DFT results

Compound	Case	Theory	Remark	A_iso(115In) of the atom with the highest spin population, q = -1 [MHz]
In on Al's site near the interface of Al2O3 on As-terminated In0.5Ga0.5As(001)	a-Al2O3, 0.4 Å from interface 1 = upper As-terminated In0.5Ga0.5As(001) surface in contact with Al2O3, 4×O coordination	HSE	one site in one model; this method missed its lab check	7490.1